At the DFT-r2SCAN level, hcp Ru(11-20) under a thin melt-quenched SiO2 layer (layer of 38 atoms per nm², mean of 2 samples, 80 Å² surface cell) (remark: a learned potential made the layer) shows an average interfacial Ru-O bond length (added atoms to substrate) of 2.10 Å and an average interfacial Ru-Si bond length (added atoms to substrate) of 2.60 Å.